DFT results

r2SCAN+rVV10 gives a C atom (in C12H33N4Zr; bonded to 2 H, N and C; one of 4 alike) of reacted Zr(NEtMe)4 (turned into C12H33N4Zr (with H from the slab, on O)) on non-crystalline Al2O3 carrying 7.2 OH per nm² of surface (0.45 nm⁻² coverage) (remark: one small patch, and a learned potential made the glass; the surface is metastable, as it has a lower form; other products may be lower) a d_min(C–H) of 1.09 Å, a longest C-H bond distance of 1.10 Å, a C-N bond distance of 1.46 Å, a bonded C–C distance of 1.53 Å and a height h above the top non-H atom of the adsorbate-free slab of 3.3 Å.